Calculated properties

At the r²SCAN+rVV10 level, a slab of Si0.5Ge0.5(100)-(2×1) with each dimer atom's dangling bond saturated by one H and a further 6.5 O atoms adsorbed per nm² (1.23 nm² cell) (remark: a rebuilt layer, which a real surface needn't reach; from a provisional projection; one random arrangement of the alloy) shows a mean ICOHP of the intact back bonds to Ge, Si before the modification (surface Ge bonded to 1 O of the added atoms) of -5.27 eV and a mean ICOHP of the intact back bonds to Ge, Si after the modification (surface Ge bonded to 1 O of the added atoms) of -5.58 eV.